amorphous SiO2 film surface with an areal OH density of 4.1/nm², reaction O-[C3H9Si]* + Hf(MeCp)2Me(OMe) → O-Hf(MeCp)2(OMe)* + [C3H9Si]Me (Hf(MeCp)2Me(OMe) = methoxo(methyl)bis(methylcyclopentadienyl)hafnium) at a full inhibitor layer of (dimethylamino)trimethylsilane (bound by SiMe3(NMe2) + H* → SiC3H9* + C2H7N; 2.8 per nm²), 1.45 nm² cell, gas at 10 Pa
functional: transition-state theory on r²SCAN+rVV10
remark: not checked against measurements; from a constrained structure, not a true saddle; one patch of a glass that a learned potential made; the final products' energy is unknown; the slab has a lower form; with estimated vibrations
log10(r_net / s⁻¹) per site at 150 °C, competing reactions neglected: -40.8
log10(r_net / s⁻¹) per site at 250 °C, competing reactions neglected: -33.7
log10(r_net / s⁻¹) per site at 350 °C, competing reactions neglected: -28.9